Calculated properties

CLaN2O4SiY [P2_1/c] by DFT-r2SCAN -> calculated density 4.71 g cm⁻³, E_hull (compound itself excluded from the hull) 29 meV atom⁻¹, atomisation energy per atom 6.71 eV per atom